DFT results

Crystal, Space group, Method, Result
Mg2PtSi, P63/mmc, DFT-LDA, ΔEf -0.67 eV/atom
CoPtCu5, Cm, GGA-PBEsol, unit-cell parameter a 10.95 angstrom; b lattice parameter 2.611 angstrom; lattice parameter c 6.227 angstrom; mass per unit volume 11.44 g cm⁻³; average nearest-neighbor distance 2.496 angstrom; conventional unit cell angle β 111.2 degrees